Simulation summary

| compound | case | theory | remark | change in apparent activation energy relative to the clean surface, both measured from the gas phase [eV] |
|---|---|---|---|---|
| reaction Ru(C6H6)(chd)* → Ru(cyclo[CH2CHCHCHCHCH])(C6H6)* + H* on Ru(0001) precovered with 7.5 NH per nm² | 1.59 nm² cell, chd: 1,3-cyclohexadiene | optB88-vdW//rev-vdW-DF2 | the same calculation in rev-vdW-DF2 missed its lab check on clean surfaces' barriers; it binds differently on the clean surface | 0.49 |